In experiments on unstrained VC0.5 (alloy, orthorhombic, Pbcn), the band gap is 0 eV (a metal, no gap). At the r²SCAN level, CV2 (P-3m1) (+2.4% uniaxial strain along [11-20]) shows a calculated E<sub>g</sub> of 0.00 eV.
In experiments on LaRhP (phase not stated), the band gap is 0 eV (a metal, no gap). At the HSE level, LaRhP (P6<sub>3</sub>/mmc, No. 194) shows a calculated E<sub>g</sub> of 0.00 eV.
In experiments on Ga2O3 (C2/m), the band gap is 4.8 eV. At the WC level, Ga<sub>2</sub>O<sub>3</sub> (R3m, No. 160) shows a calculated E<sub>g</sub> of 2.00 eV.
At the r²SCAN level, SiGe4C (P3m1) shows a calculated E<sub>g</sub> of 0.00 eV.